Within GW (G0W0 from PBE), LT-TiPtGe (uniaxial strain ∥ [001]: +2.4%) is found to have a calculated bandgap of 1.16 eV.

Within WC, ScInGa2O6 (space group R3) (biaxially strained by +1.5% in the (0001) plane) is found to have a calculated bandgap of 2.35 eV.

Within mBJ, sodium indium tungstate (space group I-4) is found to have a calculated bandgap of 3.73 eV.

Within PBE+D3(BJ), TaMo3S7Te (space group Cm) (biaxially strained by -1% in the (100) plane) is found to have a calculated bandgap of 0.00 eV.

Within HSE06@PBE, CdHgZn2S4 (space group P3m1) (biaxially strained by +2% in the (10-10) plane) is found to have a calculated bandgap of 1.62 eV.

Within HSE06@PBE, CsRbLi4Cl6 (space group C2/m) (biaxially strained by -0.5% in the (001) plane) is found to have a calculated bandgap of 6.45 eV.

rock-salt sodium bromide was studied in optB88-vdW, where its calculated bandgap equals 4.09 eV. When it is measured, the band gap is 7.5 eV (NaCl structure, approximate value).

Within DFT (LDA), SrCaO2 (space group P-6m2) is found to have a calculated bandgap of 2.91 eV.

Ta3MoVC5 (space group R3m) was studied in DFT-PBE, where its calculated bandgap equals 0.00 eV.

Within LAK, PbHfSb2S2 (space group P4mm) is found to have a calculated bandgap of 0.00 eV.

Within optB86b-vdW, NbWSSe3 (space group P3m1) (biaxially strained by +2% in the (0001) plane) is found to have a calculated bandgap of 0.00 eV.

Within DFT-PBE, Ba3AlPO7 (space group P6_3mc) is found to have a calculated bandgap of 3.38 eV.